DFT results

Crystal & System & Functional & Remark & Result \\
\hline
scission of surface-bound CCCCC into surface-bound CCC and C2 on the Al/Rh termination of RhAl(110) & - & r²SCAN+rVV10//rev-vdW-DF2 & the same calculation in rev-vdW-DF2 missed its lab check & E_a from the adsorbed reactant 1.60 eV \\
reaction C2* → 2 C* on Si-terminated TiSi(210) (axes b < c < a) & - & optB88-vdW//rev-vdW-DF2 & the same calculation in rev-vdW-DF2 missed its lab check; the surface itself rearranges; only an estimate, as no saddle converged & E_a from the adsorbed reactant 1.42 eV \\
reaction Al(C2H5)2(acac)* → Al(C2H5)2* + acac* on Al-terminated θ-CuAl2(001) & acac: acetylacetonate & RPBE//rev-vdW-DF2 & the surface itself rearranges; DFT didn't follow the whole path & E_a from the adsorbed reactant 0.97 eV; energy of the activated complex relative to the reactant in the gas phase 0.78 eV \\
dissociation of adsorbed AlH2F into adsorbed AlHF and H on the Al/Ir-terminated IrAl(110) surface & - & rev-vdW-DF2 & this method missed its lab check; a bond is so stretched that an adsorbate may be little more than its pieces & E_a from the adsorbed reactant 0.11 eV \\